{"compound": "RbNa2As", "space_group": "R-3m, rhombohedral", "method": "PBEsol", "atomic volume [Å^3/atom]": 30.3}